First-principles data

Formula, Space group, Theory, Result
CaAu2Zn2, P4/nmm, r2SCAN, nearest neighbours (Au–Zn) 2.50 Å; nearest neighbours (Ca–Zn) 3.28 Å
Ca8MgPd2, C2/m, r2SCAN, nearest neighbours (Ca–Pd) 3.03 Å; nearest neighbours (Ca–Mg) 3.43 Å
AcPd4Al, Cmmm, r2SCAN, nearest neighbours (Pd–Al) 2.61 Å; nearest neighbours (Ac–Pd) 3.04 Å
Ag2MnGeS4, I-42m, r2SCAN, nearest neighbours (Ge–S) 2.24 Å; nearest neighbours (Mn–S) 2.43 Å; nearest neighbours (Ag–S) 2.54 Å
Sr2RhIr2, Immm, r2SCAN, nearest neighbours (Ir–Ir) 2.44 Å; nearest neighbours (Rh–Ir) 2.67 Å; nearest neighbours (Sr–Rh) 3.10 Å
ScNb5, Cmmm, r2SCAN, nearest neighbours (Nb–Nb) 2.79 Å; nearest neighbours (Sc–Nb) 2.94 Å
MnNi3Al4, Pmmm, r2SCAN, nearest neighbours (Ni–Al) 2.45 Å; nearest neighbours (Mn–Al) 2.51 Å
Ti2Rh5Sn, Pbam, r2SCAN, nearest neighbours (Ti–Rh) 2.55 Å; nearest neighbours (Rh–Sn) 2.67 Å
La2Co2Ni, C2/m, r2SCAN, nearest neighbours (Co–Co) 2.33 Å; nearest neighbours (Co–Ni) 2.46 Å; nearest neighbours (La–Ni) 2.88 Å
LaSc2, C2/m, r2SCAN, nearest neighbours (Sc–Sc) 3.15 Å; nearest neighbours (La–Sc) 3.38 Å
Na4Cd2Si3O10, C2/c, r2SCAN, nearest neighbours (Si–O) 1.60 Å; nearest neighbours (Cd–O) 2.23 Å; nearest neighbours (Na–O) 2.23 Å
C5H11NO2, P21/c, r²SCAN+rVV10, nearest neighbours (H–N) 1.01 Å; nearest neighbours (C–H) 1.09 Å; nearest neighbours (C–O) 1.23 Å